Compound & Symmetry & Theory & Result \\
\hline
Cu$_{4}$AgAu & No. 216 & r2SCAN & plasma energy ħω_p 6.86 eV; RMS Fermi velocity 8.97 ×10⁵ m/s; ρ$_{0λ}$ product 9.65 ×10⁻¹⁶ Ω m² \\
CuAu$_{2}$GeTe$_{4}$ & No. 82 & r2SCAN+rVV10 & plasma energy ħω_p 3.16 eV; RMS Fermi velocity 4.95 ×10⁵ m/s; ρ$_{0λ}$ product 26.1 ×10⁻¹⁶ Ω m²; smallest principal plasma frequency 3.11 eV; largest principal plasma frequency 3.19 eV; best-axis ρλ 25.3 ×10⁻¹⁶ Ω m² \\
SrCaZn$_{2}$Ga$_{2}$ & No. 164 & r2SCAN & plasma energy ħω_p 3.85 eV; RMS Fermi velocity 6.71 ×10⁵ m/s; ρ$_{0λ}$ product 23.5 ×10⁻¹⁶ Ω m²; smallest principal plasma frequency 3.75 eV; largest principal plasma frequency 3.89 eV; best-axis ρλ 23.2 ×10⁻¹⁶ Ω m² \\
MgHf3Rh4 & R-3m & r2SCAN & plasma energy ħω_p 4.98 eV; RMS Fermi velocity 4.68 ×10⁵ m/s; ρ$_{0λ}$ product 9.93 ×10⁻¹⁶ Ω m²; smallest principal plasma frequency 4.86 eV; largest principal plasma frequency 5.04 eV; best-axis ρλ 9.88 ×10⁻¹⁶ Ω m² \\